Within r2SCAN+U, Y2Cr2O7 (I41/a) is found to have a calculated band-gap energy of 0.4 eV. Within DFT-HSE06, BaY2PtO5 (P4/mbm) is found to have a calculated band-gap energy of 4.1 eV. RbTl2UBr8 (#10) was studied in r2SCAN+rVV10, where its calculated band-gap energy equals 0.9 eV. Within DFT-HSE06, Ca3NpO6 (#148) is found to have a calculated band-gap energy of 4.3 eV. Within DFT-HSE06, CsNbS3 (P21/m) is found to have a calculated band-gap energy of 1.5 eV. SrBi3 (#71) was studied in r2SCAN+rVV10, where its calculated band-gap energy equals 0.0 eV. In experiments on SrBi3 (L1_2, Pm-3m), the band gap is 0 eV (a metal, no gap). Eu3Rh2H12 (P-3m1) was studied in DFT-HSE06, where its calculated band-gap energy equals 1.5 eV. C9H10O4 (#2) was studied in DFT-HSE06, where its calculated band-gap energy equals 4.2 eV.